Computed values

WMoCl₆ (P3̄1c) | r²SCAN+U+rVV10 | heat of formation -1.20 eV/atom